Simulation summary

formula & symmetry & method & remark & result \\
\hline
Sc$_2$CoPd intermetallic & Fm$\bar{3}$m & r²SCAN & - & maximum spin moment within an atomic sphere 1.53 μB \\
AcIrF7 & P21 & HSE06 & - & calculated bandgap energy 2.22 eV \\
Y$_8$GeAs$_4$S$_3$ & R$\bar{3}$m & r²SCAN & - & unscreened Drude plasma energy 3.68 eV; lowest plasmon energy 16.59 eV; solar absorptance α$_s$ (opaque) 64 %; visible transmittance T$_{vis}$ at a film thickness of 10 nm 55 %; width of the photon-energy range with hyperbolic dispersion 0.00 eV; mean imaginary part of the interband dielectric function from 800 to 2500 nm 4.1 \\
ZrP$_2$ (zirconium phosphide) & P4/nmm & r²SCAN & - & color coordinate L* 79; a* -5; CIE b* 4; CIE 1976 a,b chroma 6 \\
Ta$_6$VAl intermetallic & Pm$\bar{3}$ & r²SCAN & - & modulus of rigidity 78.3 GPa; Young's modulus 206 GPa; negative ratio of transverse to axial strain 0.32; D$_{calc}$ 14 g/cm3; bulk modulus (K) 186 GPa; universal elastic anisotropy (A$_U$) 0.09 \\
NbFe$_2$Ni intermetallic & P4/mmm & r²SCAN & - & interband part of Im ε(ω) at a photon energy of 0.5 eV 35; interband part of Im ε(ω) at a photon energy of 0.75 eV 32; interband part of Im ε(ω) at a photon energy of 1 eV 29; interband part of Im ε(ω) at a photon energy of 1.25 eV 25; interband part of Im ε(ω) at a photon energy of 1.5 eV 33; interband part of Im ε(ω) at a photon energy of 2 eV 41 \\
LaCaAsTe & R3m & r2SCAN+rVV10 shifted to the HSE06 gap & - & calculated energy difference ΔE (absorption onset minus band gap) 0.68 eV; photon energy at which the direct absorption coefficient reaches 10 μm⁻¹ 2.11 eV; direct contribution to the absorption coefficient at 589 nm 10 per μm; theoretical maximum power conversion efficiency of a 0.5 μm thick solar cell from direct absorption 13.7 % \\
Zn$_2$CsSbBr$_8$ & R$\bar{3}$ & r2SCAN+rVV10 & - & in-plane (ab) hole effective mass 7.4 m_0; hole effective mass along c 10 m_0 \\
Y$_8$Ti intermetallic & I4/mmm & r²SCAN & - & average volume per atom 31.6 Å³ per atom \\
NaCuO$_2$ (sodium copper oxide) & C2/m & HSE06 & - & calculated bandgap energy 2.52 eV \\
Sr$_3$Ce$_2$HfP$_6$ (strontium cerium hafnium phosphide) & C2/m & r2SCAN+rVV10 & - & mean Bader atomic volume of strontium 19.1 Å³; mean Bader atomic volume of cerium 19.6 Å³; mean Bader atomic volume of hafnium 14.3 Å³; mean Bader atomic volume of phosphorus 31.7 Å³ \\
Ag4Te & I4/m & r²SCAN & - & electric field gradient (EFG) V$_{zz}$ at silver nuclei 2.58 ×10²¹ V/m²; Ag-site field-gradient asymmetry parameter 0.49; electric field gradient (EFG) V$_{zz}$ at tellurium nuclei -21.4 ×10²¹ V/m²; Te-site field-gradient asymmetry parameter 0.00 \\
wurtz-kesterite FeAg$_2$SiS$_4$ & - & HSE06 & - & calculated smallest valence-to-conduction band separation at the same k-point 2.90 eV \\
Fr$_2$KTmCl$_6$ (francium potassium thulium chloride) & Fm$\bar{3}$m & HSE06 & 4f levels left out & calculated bandgap energy 6.43 eV \\
RaSr$_3$Ti$_4$O$_{12}$ (radium strontium titanium oxide) & P4/mmm & r2SCAN shifted to the HSE06 gap & - & n$_∞$ 2.26; electronic dielectric constant 5.10; refractive index n (λ = 589 nm) 2.36; birefringence Δn at long wavelengths 0.003; refractive-index anisotropy at 589 nm 0.005; Abbe number 17 \\
ordered YRh$_2$Sn$_{0.5}$Ge$_{1.5}$ & P$\bar{4}$m2 & r²SCAN & - & electric field gradient (EFG) V$_{zz}$ at yttrium nuclei 3.38 ×10²¹ V/m²; Y-site field-gradient asymmetry parameter 0.24; electric field gradient (EFG) V$_{zz}$ at tin nuclei -13.0 ×10²¹ V/m²; Sn-site field-gradient asymmetry parameter 0.00 \\
Nb$_{10}$Sn$_7$ intermetallic & P$\bar{3}$1m & r²SCAN & - & unscreened Drude plasma energy 2.66 eV; minimum unscreened ħω_p over polarizations 2.58 eV; lowest plasmon energy 17.99 eV; solar absorptance α$_s$ (opaque) 44 %; visible transmittance T$_{vis}$ at a film thickness of 10 nm 24 %; width of the photon-energy range with hyperbolic dispersion 0.00 eV \\
Rb3Bi2Cl6F3 & P-3m1 & r2SCAN+rVV10 shifted to the HSE06 gap & - & photon energy at which the direct absorption coefficient reaches 1 μm⁻¹ 4.20 eV; calculated energy difference ΔE (absorption onset minus band gap) 0.05 eV; photon energy at which the direct absorption coefficient reaches 10 μm⁻¹ 4.98 eV; direct contribution to the absorption coefficient at 589 nm 0.00 per μm; theoretical maximum power conversion efficiency of a 0.5 μm thick solar cell from direct absorption 0.0 % \\
Zr$_2$CoAu intermetallic & P4/mmm & r²SCAN & - & plasma frequency 3.68 eV; RMS Fermi velocity 3.44 ×10⁵ m/s; λ × ρ$_0$ 13.4 ×10⁻¹⁶ Ω m²; smallest principal plasma frequency 2.27 eV; highest plasma frequency ω$_p$ in any direction 4.21 eV; best-axis ρλ 10.4 ×10⁻¹⁶ Ω m² \\
Nb5Rh4Pt & P4/mmm & r²SCAN & - & average Bader charge of Nb 1.05 e; average Bader charge of Rh -1.03 e; average Bader charge of Pt -1.12 e \\
MnK$_2$GeSe$_4$ & I$\bar{4}$2m & r2SCAN+rVV10 & - & average volume per atom 26.1 Å³ per atom \\
La$_2$SeSF$_2$ & P4mm & r²SCAN & - & number of 5d electrons per lanthanum atom in filled states 1.4; VBM-referenced center of mass of the occupied La 5d partial DOS -3.35 eV; number of 4f electrons per lanthanum atom in filled states 0.2; VBM-referenced center of mass of the occupied La 4f partial DOS -2.09 eV; number of 4p electrons per selenium atom in filled states 4.5; VBM-referenced center of mass of the occupied Se 4p partial DOS -1.39 eV \\
CoZrBC & P4/nmm & r²SCAN & - & nearest-neighbour B–C distance 1.56 Å; nearest-neighbour Co–B distance 2.02 Å; nearest-neighbour Zr–C distance 2.22 Å \\
NiCu$_2$GeTe$_4$ & I$\bar{4}$2m & r2SCAN+rVV10 & - & mean Bader atomic volume of copper 16.4 Å³; mean Bader atomic volume of nickel 16.1 Å³; mean Bader atomic volume of germanium 21.4 Å³; mean Bader atomic volume of tellurium 33.2 Å³ \\